Within DFT (PBE), tetragonal AlB2N2P (I-4m2, tetragonal) is found to have an electron band mass of 0.35 m0.

hexagonal SrMgSi (P-6m2, hexagonal) was studied in DFT (PBEsol), where its C13 equals 21.61 GPa, its C33 equals 41.05 GPa, its C44 equals 21.48 GPa, its direction-averaged Drude plasma frequency equals 2.085 eV, its ab-plane unscreened plasma frequency equals 1.770 eV and its free-carrier plasma energy in the c direction equals 2.604 eV.